Computed values

At the r2SCAN+rVV10 level, a free-standing (111) film of 5 cation layers cut from polar orthorhombic (Pca21) ZrO2 (polar axis c, 1×2 cell, with 3 × (F⁻ added on the positive face and O replaced by F on the negative face) per 92 Å² cell) (remark: not checked against measurements) shows a mean cation q_Bader (cation layer 1 from the +P face) of 2.67 e, a mean cation q_Bader (cation layer 2 from the +P face) of 2.68 e, a mean cation q_Bader (cation layer 3 from the +P face) of 2.68 e, a mean cation q_Bader (cation layer 4 from the +P face) of 2.68 e and a mean cation q_Bader (cation layer 5 from the +P face) of 2.67 e. At the PBEsol on HSE06 geometries level, a native carbon interstitial (C_i) in 4H-silicon carbide (4H polytype, charge +1, spin 1/2, about C1 symmetry, nucleus: C with 1 C at 1.31 Å and 2 Si at 1.82 to 1.83 Å, part of the defect and with the most spin) shows an isotropic HFCC for ¹³C of 19.1 MHz, a dipolar part of the ¹³C hyperfine interaction, (A∥ − A_iso)/2 of 38.9 MHz and a ∫(ρ↑ − ρ↓) dV over the atom's Voronoi cell of 0.377 electrons. At the transition-state theory on HSE06-D3(BJ)//r2SCAN+rVV10 level, the etch step (*O)2ZrF2 + H2O(g) → (*O)ZrF2(OH)···*OH (H2O adding across the Zr-O back bond; once the site has reacted with 1 HF; Zr in place of the reacting Si atom; the site also has a dative bond to *OH) on α-cristobalite SiO2(101) at a single-silanol coverage of 4.9 groups/nm² (supercell cross-section 1.63 nm²) (remark: r2SCAN+rVV10 missed its lab check on barriers) shows a log base 10 of the number of barrier crossings per second per open site from the gas at 250 °C and 1 Torr of 3.3, a log base 10 of the number of barrier crossings per second per open site from the gas at 600 °C and 1 Torr of 3.0, a log10 k (k in s⁻¹, reaction from the adsorbed state, 25 °C) of 1.2, a log10 k (k in s⁻¹, reaction from the adsorbed state, 250 °C) of 6.1 and a log10 k (k in s⁻¹, reaction from the adsorbed state, 600 °C) of 8.7. According to r2SCAN ΔSCF, B on Si's site next to N on O's site in Si2N2O (Cmc21) (charge +2, atom: B with 3 N at 1.38 to 1.48 Å, part of the defect) (remark: such values missed their lab check, which had only other elements; the ground state's spin is unsure; less sure, as charge may have moved towards the hole) has a B 1s binding energy minus that of boron substituting for silicon in charge state -1 of 1.58 eV and a B 1s XPS shift due to final-state effects (referenced to boron substituting for silicon in the -1 charge state) of -0.23 eV. According to HSE06 on r2SCAN+rVV10 geometries, a freestanding (110)-oriented HfO2 thin film 8 cation layers thick, cut from the ferroelectric orthorhombic Pca2_1 phase (polar c axis, 1 NH substituting for O per face in a 36 Å² surface cell) (remark: not checked against measurements; sensitive to the arrangement of H; the k-mesh can miss a band edge) has an electron affinity E_vac − EC (bulk EC, avg. of both faces) of 0.64 eV. According to optB88-vdW//rev-vdW-DF2, CH3NH* dissociation into CH3* and NH* on Co(0001) (remark: the same calculation in rev-vdW-DF2 missed its lab check) has a barrier height from the adsorbed reactant to the transition state of 1.18 eV. At the DFT-r2SCAN level, a Ti atom (bonded to 5 N at 2.06 to 2.17 Å and 1 H at 2.09 Å; bonded to the added H; in the electrode's outer plane) at interstitial H (2.0 Å into the amorphous SiO2 from the electrode's outer plane) in a stack of amorphous SiO2 sandwiched between TiN(001) electrodes with 1.7 additional O atoms/nm² (remark: one small model of the interface) shows a Ti Bader charge (ground state) of 1.90 e. According to r2SCAN+rVV10 on rev-vdW-DF2 geometries, one iridium atom on an unsupported 1H-TaS2 monolayer with a pair of sulfur vacancies stacked directly above one another in the two faces (remark: this method missed its lab check; noisy, as this method makes the sheet falsely magnetic) has a binding energy at the global-minimum site with respect to the free atom, positive if bound of 8.38 eV, a saddle-point energy for passing through, measured from the free-atom limit of -6.78 eV, an energy at the most stable site relative to an adatom on the pristine sheet of -3.24 eV and a transition-state energy for passing through the sheet, relative to an adatom on the pristine sheet of -1.64 eV. According to HSE06 on r2SCAN+rVV10 geometries, monolayer InSe on a polar monolayer of α-In2Se3 (1×1 on 1×1 cells, the polar layer strained to fit, the polar layer's dipole towards InSe, which lies on its fourfold side) (remark: not checked against measurements) has a computed band gap of 1.3 eV. According to r2SCAN-D4//ωB97X-D3(BJ), the gas-phase ion-pair formation e⁻ + AcOEt → OEt⁻ + CH3CO⁺ + e⁻ (parent molecule: ethyl acetate) (remark: not checked against measurements) has a thermodynamic threshold (T = 0 K) of 9.54 eV. According to DFT-r2SCAN, a Ga atom (neighbours O at 1.87, 1.88, 2.03 and 2.08 Å; H at 1.56 Å; nearest metal Ga at 2.90 Å; 1.56 Å from the defect) at an O vacancy holding one H (charge -1; as H on metal; the missing O was bonded to 3 Ga; nearest metals Ga at 1.5 Å, Ga at 1.6 Å, Ga at 2.1 Å, Ga at 2.7 Å and Ga at 3.4 Å) in amorphous In-Ga-Zn oxide (In:Ga:Zn = 1:4:1) (remark: not checked against measurements; a learned potential made the glass; metals trap two of the electrons, and in HSE06 such forms are almost never as stable as charge +1; without the cell's charged background, about 0.2 eV higher per unit of positive charge; with the core hole its sign may differ) has an initial-state Ga 1s core-level shift (CLS) from the mean Ga binding energy in the defect-free film of -0.23 eV and an initial-state Ga 1s core-level shift (CLS) from the same atom's binding energy in the pristine structure of -0.34 eV. According to r2SCAN+rVV10 on rescaled rev-vdW-DF2 geometries, S in place of one Mo atom 1.1 Å below the Si-terminated tetragonal MoSi2(112) surface (S relaxes off the site) (remark: the same calculation in rev-vdW-DF2 missed its lab check on pure metals; metastable, as the impurity lies lower away from the site) has a substitution energy of S for Mo (S referenced to gas-phase H2S minus H2, Mo to solid Mo) of 2.36 eV and a segregation energy relative to the equivalent site 5.0 Å below the surface (negative if this site is favored) of -2.96 eV.